First-principles data

C15 YIr2 [Fd-3m], neutral Y vacancy, 24-atom cell, Y-rich by PET-OMAD-S (machine-learned potential) → E_form 3.76 eV
α-GaF₃, (10-10) surface, 4.3 Å thick film by SevenNet-0 (machine-learned potential) → surface energy γ 0.33 J m-2
SnCuO2 [P4mm], sheet, 2 layers by PBE+D3 (remark: doubtful) → work function Φ 5.19 eV
Mg₂Cd₂SSeTe₂ [Pmm2, orthorhombic] by HSE03 → computed band gap 1.86 eV